{"formula": "La2MgNbO6", "sg": "P21/c", "xc": "r2SCAN meta-GGA", "second-order elastic constant C44 [GPa]": 97.0, "second-order elastic constant C55 [GPa]": 78.4, "second-order elastic constant C66 [GPa]": 59.6, "second-order elastic constant C15 [GPa]": -3.4, "second-order elastic constant C25 [GPa]": 4.0, "second-order elastic constant C35 [GPa]": -2.2}
{"formula": "VFe4Pd15", "sg": "P4/mmm, tetragonal", "xc": "r2SCAN meta-GGA", "atomic volume [A^3/atom]": 14.4}